First-principles data

| Compound | Space group | Case | Theory | Remark | Result |
|---|---|---|---|---|---|
| B2 VRu | Pm-3m | manganese-on-vanadium substitution (Mn_V), 25% Mn | HSE | doubtful: the cells may be in different spin or electronic states, so their differences needn't come from the stated change | density of states within about 0.4 eV of the Fermi level 0.468 states/eV per atom |
| Mo2SiGe3 | Cm | neutral Si vacancy, 36-atom cell | LDA | - | density of states within about 0.4 eV of the Fermi level 0.385 states/eV per atom |
| WTiSi2C4 | P3m1 | - | MN15-L | - | density of states within about 0.4 eV of the Fermi level 0.253 states/eV per atom |
| Zr2Fe2In | P4/mbm | - | r²SCAN | - | density of states within about 0.4 eV of the Fermi level 0.704 states/eV per atom; spin polarisation near the Fermi level -8.90 %; largest spin moment on one atom 2.343 μB |
| Nb5In | P4/mmm | - | HSE | - | density of states within about 0.4 eV of the Fermi level 0.669 states/eV per atom |
| Zr4RhCu3 | R-3m | neutral antisite copper on the zirconium sublattice (Cu_Zr) (8-fold site), 32-atom cell | HSE | - | density of states within about 0.4 eV of the Fermi level 0.619 states/eV per atom |
| YMnVSi2 | I-4m2 | neutral antisite silicon on the manganese sublattice (Si_Mn), 25-atom cell | r²SCAN | doubtful | density of states within about 0.4 eV of the Fermi level 0.448 states/eV per atom; spin polarisation near the Fermi level -12.43 %; net spin moment of the cell 2.862 μB; largest spin moment on one atom 3.227 μB |
| MgCd2Sn2Se5 | Cm | - | r²SCAN | - | density of states within about 0.4 eV of the Fermi level 0.045 states/eV per atom |
| Zr3Co4Ge2Si2 | Immm | - | LDA | - | density of states within about 0.4 eV of the Fermi level 0.714 states/eV per atom |
| Sn2TiTe2Se4 | C2/m | - | rev-vdW-DF2 | - | density of states within about 0.4 eV of the Fermi level 0.636 states/eV per atom; energy of mixing from Sn2TiSe6 and Sn2TiTe6 in the P-31m structure 6.064 meV/atom |
| Ag3BiTe4 | C2/m | - | MS-PBEl | - | density of states within about 0.4 eV of the Fermi level 0.407 states/eV per atom |
| Ba2Au4AgSi3 | P-4m2 | neutral Ba vacancy, 30-atom cell | GGA-PBEsol | - | density of states within about 0.4 eV of the Fermi level 0.434 states/eV per atom |
| Sr3Mg4Au4 | Immm | lithium-on-gold substitution (Li_Au) (9-fold site), 1 in 12 | r2SCAN+SOC | - | density of states within about 0.4 eV of the Fermi level 0.474 states/eV per atom |
| W3VS6Se2 | Imm2 | - | HSE06+D3(BJ) | - | density of states within about 0.4 eV of the Fermi level 0.215 states/eV per atom |
| La3InGa | Fmmm | - | HSE03 | - | density of states within about 0.4 eV of the Fermi level 0.738 states/eV per atom |
| Sr3LaFe4O12 | Im-3m | neutral oxygen vacancy (V_O), 40-atom cell | GGA-PBEsol | - | density of states within about 0.4 eV of the Fermi level 0.354 states/eV per atom; spin polarisation near the Fermi level -46.05 %; largest spin moment on one atom 2.705 μB |
| Ti2C | I4_1/amd | copper-on-titanium substitution (Cu_Ti), 1 in 16 | HSE | - | density of states within about 0.4 eV of the Fermi level 0.435 states/eV per atom |
| YAlSi | P31m | neutral antisite silicon on the aluminum sublattice (Si_Al), 54-atom cell | r2SCAN+rVV10 | - | density of states within about 0.4 eV of the Fermi level 0.381 states/eV per atom |
| D019 WIr3 | P63/mmc | Fe substituting for Ir, 1 in 18 | r2SCAN+rVV10 | - | density of states within about 0.4 eV of the Fermi level 0.516 states/eV per atom; spin polarisation near the Fermi level 3.13 %; net spin moment of the cell 1.499 μB; largest spin moment on one atom 2.389 μB |
| Pt5PdCu6 | P2/m | aluminum-on-platinum substitution (Al_Pt) (next to 8 Cu and 4 Pt), 1 in 10 | GAM | - | density of states within about 0.4 eV of the Fermi level 0.649 states/eV per atom |
| Ag7Al3 | P-1 | tin-on-aluminum substitution (Sn_Al) (next to 12 Ag), 1 in 9 | vdW-DF2 | doubtful | density of states within about 0.4 eV of the Fermi level 0.277 states/eV per atom |
| A15 Nb3Sn | - | arsenic-on-niobium substitution (As_Nb), 1 in 24 | r²SCAN | - | density of states within about 0.4 eV of the Fermi level 0.874 states/eV per atom |
| Sc4Pt2NiZn | R-3m | - | GGA-PBEsol | - | density of states within about 0.4 eV of the Fermi level 0.693 states/eV per atom |
| Y6Co2Zn | Immm | - | HSE12s | - | density of states within about 0.4 eV of the Fermi level 0.798 states/eV per atom |